Computed values

Formula  Space group  System  Functional  Remark  Surface energy σ [J m-2]
Ba₂AuO₃  #71  (110) slab  r²SCAN+rVV10  perhaps lowered by a distortion  0.66